Calculated properties

transition-state theory on ωB97M-V//r2SCAN+rVV10 run on methylated amorphous SiO2 (a model of SiOCH), with 2.8 Si-CH3 and 1.4 OH per nm², carrying the product of O-H* + Ru(cymene)(chd) → O-Ru(cymene)(chd·H)*, H2 adsorbed, 1.45 nm² cell (remark: not checked against measurements; one patch of a glass that a learned potential made; the slab may have a lower form) finished: Arrhenius activation energy of molecular desorption (250 °C) = 0.01 eV, log10 of the rate constant of molecular desorption in s⁻¹ (150 °C) = 12.8, log10 of the rate constant of molecular desorption in s⁻¹ (250 °C) = 12.8, log10 of the rate constant of molecular desorption in s⁻¹ (350 °C) = 12.8, log10 of the rate constant of molecular desorption in s⁻¹ (450 °C) = 12.8
transition-state theory on ωB97M-V//r2SCAN+rVV10 run on β-Si3N4(0001) with 6.0 OH/nm² and 6.0 NH/nm², HfI4 adsorbed, 1.50 nm² surface unit cell (remark: not checked against measurements; includes a surface proton's move; the slab has a lower form) finished: Arrhenius activation energy of molecular desorption (250 °C) = 1.76 eV, log10 of the rate constant of molecular desorption in s⁻¹ (150 °C) = -2.6, log10 of the rate constant of molecular desorption in s⁻¹ (250 °C) = 1.4, log10 of the rate constant of molecular desorption in s⁻¹ (350 °C) = 4.1, log10 of the rate constant of molecular desorption in s⁻¹ (450 °C) = 6.0
transition-state theory on HSE06-D3(BJ)//r2SCAN+rVV10 run on amorphous Al2O3 with 7.2 OH per 100 Å² of surface, Mo(CO)6 adsorbed on a full inhibitor layer of bis(dimethylamino)dimethylsilane (bound by SiMe2(NMe2)2 + H* → SiC4H12N* + C2H7N; 1.8 per nm²), less one molecule per cell,, 1.11 nm² surface unit cell (remark: not checked against measurements; one patch of a glass that a learned potential made; the slab has a lower form; with estimated vibrations) finished: Arrhenius activation energy of molecular desorption (250 °C) = 0.75 eV, log10 of the rate constant of molecular desorption in s⁻¹ (150 °C) = 7.4, log10 of the rate constant of molecular desorption in s⁻¹ (250 °C) = 9.2, log10 of the rate constant of molecular desorption in s⁻¹ (350 °C) = 10.3
transition-state theory on rev-vdW-DF2//r2SCAN+rVV10 run on W(110) (clean surface), dichlorodimethylsilane adsorbed, 1.13 nm² surface unit cell (remark: this method missed its lab check on desorption) finished: Arrhenius activation energy of molecular desorption (250 °C) = 0.58 eV, log10 of the rate constant of molecular desorption in s⁻¹ (150 °C) = 9.3, log10 of the rate constant of molecular desorption in s⁻¹ (250 °C) = 10.7, log10 of the rate constant of molecular desorption in s⁻¹ (350 °C) = 11.6, log10 of the rate constant of molecular desorption in s⁻¹ (450 °C) = 12.2